DFT results

HSE06 predicts that Br6Li2Pt [P-31m] has a calculated least direct gap of 2.82 eV, a calculated band gap with spin-orbit coupling of 2.65 eV and a calculated least direct gap with spin-orbit coupling of 2.79 eV. r2SCAN gives CaPdAuSi2 [I-4m2] a colour CIELAB (L*) of 76, a colour CIELAB (a*) of 4, a colour CIELAB (b*) of 10 and a colour CIELAB (C*) of 11. r²SCAN+rVV10 gives BaIn2P2 [P2/m] a mean Bader charge (Ba) of 1.35 e, a mean Bader charge (In) of 0.60 e and a mean Bader charge (P) of -1.28 e. r2SCAN gives AgCu6Pt [P4/mmm] an elastic constant (C11) of 211 GPa, an elastic constant (C12) of 137 GPa, an elastic constant (C13) of 143 GPa, an elastic constant (C33) of 206 GPa, an elastic constant (C44) of 90.7 GPa and an elastic constant (C66) of 84.8 GPa. r2SCAN gives Cu9In2Y [R-3m] an absorption of a small sphere in water (400 to 700 nm) of 18 μm²/μm³ and an absorption of a small sphere in water (700 to 1350 nm) of 3.4 μm²/μm³. r2SCAN predicts that Co2Ni3Rh [C2/m] has a volume of 11.3 Å³ per atom. r2SCAN gives Ni3RuY4 [P4/mmm] a reflectance (450 nm) of 43 %, a reflectance (550 nm) of 45 %, a reflectance (633 nm) of 51 % and a reflectance (650 nm) of 52 %. r²SCAN+rVV10 shifted to the HSE06 gap predicts that C8H7BrN2 [P21/c] has a refractive index at 589 nm (at 8° from a) of 1.71, a refractive index at 589 nm (nearly perpendicular to the ab plane) of 1.92 and a refractive index at 589 nm (along b) of 2.11. r²SCAN shifted to the HSE06 gap gives Cl2F4Rb2Ti [C2/m] a refractive index at 589 nm (at 23° from c) of 1.59, a refractive index at 589 nm (along b) of 1.61 and a refractive index at 589 nm (at 20° from a) of 1.72. r2SCAN gives CuN4ReSr2 [P2_1/m] a calculated least direct gap with spin-orbit coupling of 1.12 eV. r2SCAN predicts that Ni4Sc3Si4 [Immm] has a states at the Fermi level per eV per atom of its element (Sc 3d) of 0.57, a states at the Fermi level per eV per atom of its element (Ni 3d) of 0.41 and a states at the Fermi level per eV per atom of its element (Si 3p) of 0.27. r2SCAN predicts that Ca2MnN4Tc [Pmmn] has a magnetic moment of 0.00 μB per atom. r2SCAN gives In3Zn [R-3m] a resistivity times mean free path along worst axis of 10.7 ×10⁻¹⁶ Ω m². r2SCAN predicts that Pt2Cu5Ge [Pbam] has a reflectance (450 nm) of 55 %, a reflectance (550 nm) of 59 %, a reflectance (633 nm) of 64 % and a reflectance (650 nm) of 65 %. r2SCAN gives the 119Sn Mössbauer parameters of Ge2Sn2Y5 [Cmce] an isomer shift against CaSnO3 or SnO2 (Sn) of 1.91 mm/s, a quadrupole splitting (Sn) of -1.17 mm/s, a field gradient Vzz (Sn) of 13.7 ×10²¹ V/m² and a field gradient's asymmetry (Sn) of 0.42. r2SCAN gives Fe3Pt5 [Cmmm] a states at the Fermi level of 0.42 per eV per atom. HSE06 gives Cl3Nd3O6U [P6_3/m] (remark: 4f levels left out) a calculated least direct gap of 3.00 eV, a calculated band gap with spin-orbit coupling of 2.73 eV and a calculated least direct gap with spin-orbit coupling of 2.73 eV. r2SCAN predicts that Mg3Sc4Sn [R-3m] has an electrons per atom (filled shells, Sc 3d) of 2.1, a band centre from the Fermi level (filled shells, Sc 3d) of -1.15 eV, an electrons per atom (filled shells, Sn 5s) of 1.5, a band centre from the Fermi level (filled shells, Sn 5s) of -7.95 eV, an electrons per atom (filled shells, Sn 5p) of 3.6 and a band centre from the Fermi level (filled shells, Sn 5p) of -2.77 eV. r2SCAN predicts that Ni3PdY4 [Pmm2] has a states at the Fermi level of 0.69 per eV per atom. r²SCAN shifted to the HSE06 gap predicts that AgAuBa4O6 [Cmcm] has a refractive index at 589 nm (along a) of 2.33, a refractive index at 589 nm (along b) of 2.36 and a refractive index at 589 nm (along c) of 2.28. r²SCAN+rVV10 predicts that C11H24BrNO2 [P-1] has a mean Bader charge (C) of 0.24 e, a mean Bader charge (H) of 0.06 e, a mean Bader charge (O) of -1.22 e, a mean Bader charge (N) of -1.02 e and a mean Bader charge (Br) of -0.73 e. r2SCAN predicts that HoZn5 [P63/mmc] has an electrons per atom (filled shells, Ho 5d) of 3.0, a band centre from the Fermi level (filled shells, Ho 5d) of -2.18 eV, an electrons per atom (filled shells, Zn 3d) of 10 and a band centre from the Fermi level (filled shells, Zn 3d) of -7.68 eV. HSE06 predicts that C10H13N5O4 [P2_1] has a calculated least direct gap of 4.75 eV and a calculated band gap with spin-orbit coupling of 4.73 eV. r2SCAN gives HfIrRuTi [F-43m] a calculated band gap of 0.00 eV. r2SCAN predicts that CoScSi2 [Immm] has an interband ε2 (0.5 eV) of 39, an interband ε2 (0.75 eV) of 31, an interband ε2 (1 eV) of 31, an interband ε2 (1.25 eV) of 23, an interband ε2 (1.5 eV) of 18 and an interband ε2 (2 eV) of 15. r2SCAN predicts that BaGa9Mn2 [P6/mmm] has a colour CIELAB (L*) of 80, a colour CIELAB (a*) of -1, a colour CIELAB (b*) of 0.00 and a colour CIELAB (C*) of 1. r²SCAN+rVV10 gives S3SbTi [Pnma] a volume of 21.2 Å³ per atom. r²SCAN+U gives CuCd2(PO4)2 [P-1] a largest spin moment within a sphere of 0.72 μB. r2SCAN predicts that Ru5VZr4 [P4/mmm] has a largest spin moment within a sphere of 1.12 μB. r2SCAN predicts that CuGaN2Ti4 [P-6m2] has a quadrupole coupling size (Ga) of 59.7 MHz, a highest NQR line (Ga) of 29.8 MHz and a field gradient Vzz (N) of 0.00 ×10²¹ V/m². r²SCAN+rVV10 gives KPrS2 [R-3m] a mean Bader charge (K) of 0.81 e, a mean Bader charge (Pr) of 1.97 e and a mean Bader charge (S) of -1.39 e. r²SCAN+U gives EuFrMo2O8 [P-3m1] an electron effective mass of 10.00 electron masses.